r2SCAN+rVV10 run on KLiSnS2 [C2/m] finished: calculated E_gap = 2.01 eV
r2SCAN+U shifted to the HSE06 gap run on Na3VSi4O11·H2O [P-1] finished: static refractive index n(0) = 1.56, optical permittivity ε_opt = 2.44, n(589 nm) = 1.58, long-wavelength birefringence = 0.028, birefringence (λ = 589 nm) = 0.030, Abbe's number = 58
r2SCAN meta-GGA run on BaLaPt2 [R-3m] finished: main component Vzz of the EFG tensor at Ba = -4.20 ×10²¹ V/m², EFG asymmetry parameter η at the Ba site = 0.00, magnitude of e²qQ/h at the Ba site = 24.0 MHz, frequency of the uppermost Ba NQR line = 12.0 MHz, main component Vzz of the EFG tensor at La = 2.95 ×10²¹ V/m², EFG asymmetry parameter η at the La site = 0.00
r2SCAN meta-GGA run on UAm6O12 [R-3] finished: U-projected spin moment magnitude from a calculation with spin-orbit coupling = 0.88 μ_B, Am-projected spin moment magnitude from a calculation with spin-orbit coupling = 5.05 μ_B, spin contribution to the total magnetic moment with SOC = 34.94 μB per formula unit
r2SCAN+U run on RbCe2O4 [Cmcm] finished: dNN(Ce–O) = 2.19 Å, dNN(Rb–O) = 2.85 Å
r2SCAN meta-GGA run on Cu3Pd13S7 [R3m] finished: n(Cu 3d) per atom summed over filled states = 9.7, occupied Cu 3d band center relative to the Fermi level = -2.43 eV, n(Pd 4d) per atom summed over filled states = 9.2, occupied Pd 4d band center relative to the Fermi level = -2.84 eV, n(S 3p) per atom summed over filled states = 4.5, occupied S 3p band center relative to the Fermi level = -4.94 eV
r2SCAN meta-GGA run on Hf5Ru4Al [P4/mmm] finished: volume = 17.2 A^3/atom
r2SCAN meta-GGA run on CdP2O6 [C2/c] finished: energy separation between the two highest valence bands = 0.10 eV
r2SCAN meta-GGA run on V4Ru4Rh5 [I4/m] finished: dNN(V–Ru) = 2.58 Å, dNN(V–Rh) = 2.59 Å, dNN(Ru–Rh) = 2.63 Å
r2SCAN meta-GGA run on LaRuIn5 [P4/mmm] finished: n(La 5d) per atom summed over filled states = 2.5, occupied La 5d band center relative to the Fermi level = -2.18 eV, n(La 4f) per atom summed over filled states = 0.1, occupied La 4f band center relative to the Fermi level = -1.25 eV, n(Ru 4d) per atom summed over filled states = 7.6, occupied Ru 4d band center relative to the Fermi level = -1.70 eV
r2SCAN meta-GGA run on SrPt5Ge3 [Cmcm] finished: CIELAB lightness L* = 76, CIE a* = 1, b* value = 3, C*ab = 4
HSE06 hybrid DFT run on BaBePuN3 [P21/m] finished: calculated E_gap = 0.88 eV
r2SCAN meta-GGA run on Ti2IrPd [Fm-3m] finished: dNN(Ti–Ir) = 2.71 Å, dNN(Ti–Pd) = 2.71 Å
r2SCAN+U+rVV10 run on CsUVCl6 [P312] finished: dNN(V–Cl) = 2.51 Å, dNN(U–Cl) = 2.76 Å, dNN(Cs–Cl) = 3.43 Å
r2SCAN meta-GGA run on HfCoCu [Cmcm] finished: ΔEf = -0.18 eV per atom
r2SCAN+U run on Sr2AlV11O22 [Amm2] finished: hole effective mass along the c axis = 7.7 m₀, hole eff. mass (b direction) = 9.8 m₀